DFT results

## activated complex in the gas-phase protolytic reaction Co(CH$_2$CHCH$_2$)(CO)$_3$ + CH$_3$CH(CH$_3$)OH → Co(CH$_3$CH(CH$_3$)O)(CO)$_3$ + CH$_3$CHCH$_2$, singlet path
ωB97X-D3(BJ) results
length of the breaking Co–C bond: 2.20 Å
MBO(Co–C) for the breaking bond: 0.78
length of the breaking H–O bond: 1.21 Å
MBO(H–O) for the breaking bond: 0.41
Co···O separation in the nascent bond: 1.94 Å
MBO(Co···O) for the bond being formed: 0.53